Calculated properties

According to DFT-r2SCAN, Cs₂AuAs [Cmcm, no. 63] has a largest As–ligand distance in the first coordination shell of 2.502 Å.
According to DFT-HSE06, BeCdO₂ [Pmn2₁, no. 31] has a ΔH_f of -1.79 eV per atom.